Computed values

crystal	space group	system	method	remark	result
wurtzite GaN co-doped with Be (12.5% of cation sites) and Si (12.5% of cation sites)	-	stress-free, one quasi-random Ga36Be6Si6N48 cell, uniform polarization reversal through the layered hexagonal structure	DFT-r2SCAN	not checked against measurements	polarization reversal barrier 471.5 meV per formula unit; reaction energy of polarization switching, E_final − E_initial, without dopant rearrangement 1.0 meV per formula unit; half the switched polarization along c 139.3 μC/cm2
Si	-	B–Pt complex (B_Si–Pt_Si), in its lowest form at each charge	DD-r²SCAN	-	charge-state +1 relaxation volume, Fermi level pinned to the valence band edge -19.0 Å3; relaxation volume for q = +1, E_F at the CBM -21.7 Å3; strain derivative of the defect formation energy, dE_f/dε, for biaxial tension in the (001) plane, q = +1, E_F at the VBM 148 meV/%; strain sensitivity of the defect formation energy under [110] uniaxial tensile stress, signed minimum over orientations (q = +1, Fermi level at VBM) 68 meV/%; upper limit over orientations of the formation energy vs. tensile strain slope, uniaxial stress along [110], charge +1, Fermi energy at the valence band edge 71 meV/%
near-interfacial N_Si defect with H incorporated in Si3N4-on-Si(001)	-	2.1 Å into the Si from interface 1	DFT-HSE06	one site in one model; a metastable level; includes a wider rearrangement of the stack; this method missed its lab check	ε(+2/+1) − E_VBM, Si 0.04 eV
alpha-quartz SiO2	-	Ga–Sn complex (Ga_Si–Sn_Si), charge 0, spin 1/2, about C1 symmetry, nucleus: Sn with 4 O at 1.89 to 2.00 Å, part of the defect, 2.0 Å from the atom with the most spin	DFT-HSE06	-	∫(ρ↑ − ρ↓) dV over the atom's Voronoi cell -0.007 electrons; net s-electron spin within the atom's projector augmented-wave sphere -0.008 electrons; integrated p spin density inside the atomic PAW sphere -0.013 electrons; d contribution to the site's PAW-sphere spin magnetisation 0.007 electrons; f-projected spin magnetization within the atom's PAW sphere 0.004 electrons
HfO2	Pca21	Sr on Hf's site next to Ta on Hf's site, charge -2, spin 1/2, about C1 symmetry	r²SCAN on HSE06 geometries	the electron may be partly the host's own	summed spin population Σρ(Hf) 0.08 electrons; summed spin population Σρ(O) 0.23 electrons; summed spin population Σρ(Sr) 0.00 electrons; summed spin population Σρ(Ta) 0.68 electrons
reaction Ni(acac)* + H* → Ni* + Hacac* on Ni/Si-terminated NiSi(010) (axes b < a < c)	-	Hacac: acetylacetone (enol), acac: acetylacetonate	rev-vdW-DF2	this method puts whole depositions too far uphill	ΔE_rxn (species adsorbed separately) -0.38 eV
vacuum-separated Hf0.5Zr0.5O2 (001) slab containing 6 cation planes and constructed from the antipolar orthorhombic structure (space group Pbca)	-	indexed on a 10.0 × 5.2 × 5.1 Å cell, Hf and Zr in alternate planes, at +1.5% biaxial strain, bare	one-shot HSE06 on r²SCAN+rVV10 orbitals and geometries	not checked against measurements; it may have no barrier to the lower form; only metastable	E_surf (mean of both faces, relative to the equally strained crystal) 1.63 J/m^2; excess energy over the strain-free bulk monoclinic polymorph (P21/c) 537.9 meV per cation
clean C54 TiSi2(001) surface	-	Si atom (bonded to 2 H, and to 2 Si and Ti of the surface) of intact adsorbed SiH2, coverage 0.64 per nm²	RPBE ΔSCF on r²SCAN+rVV10 geometries	its lab check passed, but had no case like this; the thin slab distorts; the surface is metastable, as it has a lower form	Si 2p3/2 binding energy (referenced to the Fermi level, calibrated to one measured line) 99.75 eV; Si 2p3/2 BE shift from the substrate signal 0.67 eV
(001)-oriented CuCl2 surface	-	ligand transfer Cl* + Sn(acac)2 → acac* + SnCl(acac), which hands acac to a top Cu atom (originally bonded to 4 Cl), 1.67 nm² cell	rev-vdW-DF2//r²SCAN+rVV10	not checked against measurements; a lower magnetic state may exist; its electronic state is in doubt; the product has a lower form	reaction energy from the separated reactants to the separated products 1.73 eV
VAl3	I4/mmm	cleavage on the (100) plane, D022 structure, cut between atomic planes 1.87 Å apart, with V and Al outermost on both sides	PBEsol on rescaled r²SCAN geometries	not checked against measurements; may be of another magnetic state	work of cleavage into two relaxed (1×1) surfaces 4.19 J/m^2; unrelaxed cleavage energy (total for both faces) 4.32 J/m^2; rigid-block cohesive strength estimated at the separation of maximum traction in r2SCAN 27.7 GPa
Ti2CN	I4_1/amd, no. 141	V_Ti-mediated Mg_Ti diffusion, an ordered alloy	DFT-r2SCAN	this method missed its lab check; diffusion in real samples may be far faster	activation energy for diffusion including the vacancy formation energy relative to bulk titanium 10.05 eV
diamond (C)	-	Ge–N complex (Ge_C–N_C), in its lowest form at each charge	DFT-HSE06	-	P_min (q = -1, E_F at VBM), lowest principal value of the elastic dipole tensor P_ij (P > 0 for expansion) 16.1 eV; median eigenvalue of P_ij for q = -1 and E_F = E_v (positive = lattice expansion) 31.8 eV; highest elastic dipole principal value for the defect with charge -1, Fermi level at the top of the valence band (expansion positive) 64.6 eV
the reaction SiCl2CH3* → CH3* + SiCl2* on Co/Si-terminated CoSi2(110)	-	-	rev-vdW-DF2	not checked against measurements	ΔE_rxn (species adsorbed separately) 0.32 eV
tetragonal rutile SnO2	-	In–H complex (In_Sn–H_i), charge +1, spin 1/2, about C1 symmetry, nucleus: Sn with 6 O at 2.00 to 2.17 Å, 2.17 Å from the atom with the most spin	DFT-HSE06	-	∫(ρ↑ − ρ↓) dV over the atom's Voronoi cell -0.006 electrons; net s-electron spin within the atom's projector augmented-wave sphere -0.003 electrons; integrated p spin density inside the atomic PAW sphere -0.006 electrons; d contribution to the site's PAW-sphere spin magnetisation -0.003 electrons; f-projected spin magnetization within the atom's PAW sphere 0.001 electrons
HfCp(NMe2)3 adsorbed on Ge(100)-(2×1), with one OH and one H on each dimer, and every OH on the same side of the row	-	coverage 0.78 per nm², intact	r²SCAN+rVV10	partly dissociated, with a bond stretched by over 18%; at best metastable, as a reacted form is lower in r2SCAN+rVV10	min. d(Hf–O), adsorbate Hf to surface O 2.20 Å; min. d(N–Ge), adsorbate N to surface Ge 2.01 Å; largest change in d(Hf–N) from the free to the adsorbed molecule 0.385 Å; largest change in d(Hf–C) from the free to the adsorbed molecule -0.053 Å; largest change in d(C–N) from the free to the adsorbed molecule 0.030 Å
Gd substituting for Zr at the 180° domain wall on (100) in ferroelectric orthorhombic (Pca2_1) ZrO2	-	with the tetragonal pattern kept and the polar layers in register, charge -1, defect at (0, 0, 0) of the non-polar parent's cell, one defect per 51 Å² of wall, wall moving with oxygen staying in its cation tetrahedron	LDA on r²SCAN+rVV10 geometries	not checked against measurements; the fixed cell favours places midway through a step; depends on the cell's width; uncorrected for its images' field, which can attract the wall	E_a for the wall step through the defect, easier direction 0.027 eV; harder-direction activation barrier for a domain-wall step across the defect 0.030 eV; ΔE_barrier for the DW to pass the defect, overall, easier direction 0.252 eV; overall energy barrier for the domain wall to pass the defect, harder direction 0.257 eV
4H-SiC	-	Rh interstitial, 4H polytype, charge 0, spin 1/2, about C1 symmetry, nucleus: C with 3 Si at 1.77 to 1.97 Å and 1 Rh at 1.96 Å, with the most spin	PBEsol on HSE06 geometries	-	A_iso(¹³C) 45.1 MHz; dipolar part of the ¹³C hyperfine interaction, (A∥ − A_iso)/2 32.0 MHz; ∫(ρ↑ − ρ↓) dV over the atom's Voronoi cell 0.347 electrons
bare Pd(111)	-	Cl atom (bonded to Mo, and to Pd of the surface; one of 2 alike) of intact adsorbed MoO2Cl2, coverage 0.95 per nm²	r²SCAN+rVV10	at best metastable, as a reacted form is lower	length of the Cl–Mo bond 2.46 Å; Cl–Pd(surf) bond length 2.38 Å; height along the surface normal, measured from the adsorbate-free slab's topmost heavy atom 2.3 Å
Mo2N	I4_1/amd, no. 141	free-standing (001) slab, 1.19 nm thick,, 18 atomic layers, 300 K, current along the less conductive in-plane <100> axis	PBEsol + non-self-consistent spin-orbit coupling on rescaled r²SCAN geometries	not checked against measurements	Sharvin conductance per unit width 6.33 G₀/nm; ballistic conductance per unit area 0.415 ×10¹⁵ S/m²; bulk-normalized ballistic conductance per area 0.441; σ/σ_bulk (same constant τ) 0.264
a-In-Ga-O (cation ratio In:Ga = 1:5)	-	Ga atom (bonded to 5 O; 3.57 Å from the defect) at an O vacancy (charge +2; the missing O was bonded to 1 In and 2 Ga; nearest metals Ga at 2.5 Å, In at 2.7 Å, In at 3.4 Å, Ga at 3.6 Å and Ga at 3.7 Å)	DFT-r2SCAN	such values missed their lab check; a learned potential made the glass; includes a lasting rearrangement of the glass	⁷¹Ga QCC (C_Q) 11.1 MHz; quadrupolar asymmetry parameter η_Q 0.52
non-crystalline TiSi2O6	-	reaction Ti-O + NH3 → Ti-NH2 + H-O of one molecule with one Ti-O bond, at one 1.82 Å bond picked for a low transition state, with the attacked Ti bonded to 4 O, and the leaving O to 2 Ti at an angle of 131° to the bond	r²SCAN+rVV10	not checked against measurements; a learned potential made the glass; the search is unsure in glasses with a metal	energy of the pre-reaction complex relative to the gas-phase molecule and the bare glass -0.99 eV
HF-driven aqueous cleavage of the Si-N bond in the Si-rich SiN_x model cluster Si(SiH3)3-NHSiH3	-	3 further explicit waters, etchant at 1 mol/L, associative path	LC-ωPBE-D3(BJ)/SMD//B3LYP-D4	this method missed its lab check; the change with temperature is unreliable; ωB97M-V's Si-N barriers are far below those from measured etch rates	log10 of the Eyring rate constant per bond (s⁻¹) at 80 °C and 1 M etchant 2.7
gas-phase proton-transfer reaction SiH2I2 + (CH3)2NNH2 → SiH2INHN(CH3)2 + HI	-	-	r²SCAN-D4//ωB97X-D3(BJ)	the same calculation in ωB97M-V missed its lab check on activation energies; the saddle lies below the separated products	enthalpy of the singlet transition state relative to the separated reactants at 298 K -5.0 kJ/mol
rutile TiO2 with 1 Lu for Ti and 1 interstitial H in 16 formula units	-	lowest arrangement found, stress-free, space group P1, the ideal rutile cell's axes a ≤ b	DFT (LDA)	not checked against measurements; the rutile cell can't hold a distortion that may lower it; the cell is polar, so this may be a frozen ferroelectric's response; undoped rutile TiO2 comes out much too soft; includes local shifts around the defects	polarization estimated from nominal ionic charges 4.7 μC/cm2